First-principles data

| Formula | Symmetry | System | Functional | Remark | Result |
|---|---|---|---|---|---|
| UFeSi | Pnma | neutral Fe antisite on the Si site, calculated in a cell of 24 atoms | DFT (PBEsol) | - | average outward breathing displacement of the defect's nearest neighbours 0.179 Å; maximum atomic displacement in the host lattice 0.503 Å |
| InBi | P4/nmm | (101) face, d_slab = 6.9 Å | DFT (r2SCAN) | doubtful: it includes the strain energy of another functional's geometry | surface formation energy 0.27 J m-2 |
| inverse Heusler Mn2FeGa | F-43m | - | DFT (PBEsol) | doubtful | formation enthalpy -0.10 eV atom⁻¹ |
| BaPbZr2O6 | Imm2 | - | SevenNet-l3i5 (machine-learned potential) | - | formation enthalpy -2.83 eV atom⁻¹ |
| Ru2Al3 | I4/mmm | Si substituting for Ru, 1-in-10 replacement | PET-OMat-S (machine-learned potential) | - | substitution energy 1.86 eV |
| TiV5W6 | Immm | - | DFT (PBEsol) | - | bulk modulus B 251 GPa |
| Hg2Zn4STe5 | Cm | - | TPSSh | - | calculated maximum bandgap in the neighbourhood of the Fermi energy 0.913 eV; calculated E_LUMO − E_HOMO 0.913 eV |
| Zr2TaRh | P4/mmm | (110) face, d_slab = 9.3 Å | DFT (r2SCAN) | - | work function Φ 4.03 eV |
| ZrPdIn5 | P4/mmm | neutral Pd vacancy, calculated in a cell of 28 atoms | hybrid DFT (HSE06) | - | DOS within ~0.4 eV of EF 0.384 states/eV per atom |
| GeSi2 | P21/m | - | hybrid DFT (HSE06) | - | minimum pair distance r_min (H atoms omitted) 2.353 Å |
| NbCuAl | I4mm | (100) face, d_slab = 4.3 Å | BEEF-vdW | - | work function Φ 4.20 eV |
| Be2Zn2TeS3 | Cm | - | DFT (PBEsol) | - | calculated electronic band gap 2.00 eV |